Simulation summary

Li2PbWO6 (P4/m, tetragonal)
functional: r2SCAN meta-GGA
remark: doubtful
hole effective mass (harmonic mean over directions): 1.775 mₑ

GeSi4C5 (R3m, rhombohedral)
functional: WC
hole effective mass (harmonic mean over directions): 0.587 mₑ

FeGa3 (P42/mnm), +2.4% biaxial strain in the (001) plane, other dimensions held
functional: r2SCAN meta-GGA
remark: doubtful
hole effective mass (harmonic mean over directions): 1.605 mₑ

SnSi4Ge5 (Cm, monoclinic), under uniaxial strain of +2.4% in the [001] direction
functional: PBE+rVV10L
remark: doubtful: the gap is so narrow that the bands may be inverted
hole effective mass (harmonic mean over directions): 0.100 mₑ

HgZn3S4 (P3m1), -0.75% biaxial strain in the (0001) plane
functional: DFT (PBE)
hole effective mass (harmonic mean over directions): 0.421 mₑ
E_strained − E_unstrained: 1.049 meV per atom
mean in-plane stress (negative in compression): -0.888 GPa

Al4P3As (I-42m, tetragonal)
functional: DFT-LDA
hole effective mass (harmonic mean over directions): 0.307 mₑ
shear modulus (VRH average): 47.64 GPa
Hill Young's modulus EH: 120.4 GPa
elastic constant C11: 128.2 GPa
elastic constant C12: 63.38 GPa

AlPO4 (I-4, tetragonal), under uniaxial strain of +1.2% in the [110] direction
functional: revPBE
hole effective mass (harmonic mean over directions): 3.648 mₑ

Na6SiWO8 (P2)
functional: r2SCAN meta-GGA
remark: doubtful
hole effective mass (harmonic mean over directions): 3.205 mₑ

BaSc2ZrO6 (P2_1/c, monoclinic)
functional: DFT (PBE)
hole effective mass (harmonic mean over directions): 2.723 mₑ

PX-phase PbTiO3
functional: r²SCAN+rVV10
hole effective mass (harmonic mean over directions): 1.088 mₑ

KLaHf2O6 (Amm2)
functional: DFT (PBEsol)
hole effective mass (harmonic mean over directions): 1.329 mₑ

Y3LuO6 (R3, rhombohedral), (0001)-plane biaxial strain: +3.6%
functional: DFT (PBE)
hole effective mass (harmonic mean over directions): 1.232 mₑ
mean in-plane stress (negative in compression): 10.11 GPa

rutile-type CaBr2
functional: DFT (PBEsol)
hole effective mass (harmonic mean over directions): 1.617 mₑ

Ta2O5 (Cmmm), +1.6% uniaxial strain along [100], other dimensions held
functional: DFT (PBEsol)
hole effective mass (harmonic mean over directions): 2.194 mₑ

InAl4P5 (R3m, rhombohedral), under uniaxial strain of -0.5% in the [0001] direction
functional: DFT (PBEsol)
hole effective mass (harmonic mean over directions): 0.361 mₑ
E_strained − E_unstrained: 0.235 meV per atom
uniaxial normal stress (compression negative): -0.688 GPa

BaSrTi2O6 (Fm-3m), +1% uniaxial strain along [110], other dimensions held
functional: r2SCAN meta-GGA
remark: doubtful
hole effective mass (harmonic mean over directions): 1.183 mₑ

BaCaTi2O6 (I-42m, tetragonal)
functional: DFT (PBEsol)
remark: doubtful
hole effective mass (harmonic mean over directions): 1.229 mₑ

GeF2 (P2_12_12_1, orthorhombic)
functional: rev-vdW-DF2
hole effective mass (harmonic mean over directions): 2.422 mₑ

W2Mo2STe7 (Pm, monoclinic), under uniaxial strain of +1% in the [100] direction
functional: r2SCAN meta-GGA
hole effective mass (harmonic mean over directions): 1.727 mₑ

GaAlP2 (Pmc2_1, orthorhombic)
functional: DFT (PBEsol)
hole effective mass (harmonic mean over directions): 0.343 mₑ

GaAl6SbAs6 (Cm, monoclinic)
functional: rSCAN
remark: doubtful
hole effective mass (harmonic mean over directions): 0.375 mₑ

LiFeF4 (I4_1/amd, tetragonal), under an applied pressure of 5 GPa
functional: DFT (PBE)
remark: not the ground state; doubtful
hole effective mass (harmonic mean over directions): 2.412 mₑ

Mo2S3Se (P3m1, trigonal), +3% (0001) biaxial strain, out-of-plane dimension fixed
functional: PBE+D3(BJ)
hole effective mass (harmonic mean over directions): 0.671 mₑ
E_strained − E_unstrained: 24.57 meV per atom
mean in-plane stress (negative in compression): 7.180 GPa

HfPtS4 (C2/m, monoclinic)
functional: r²SCAN+rVV10
hole effective mass (harmonic mean over directions): 1.028 mₑ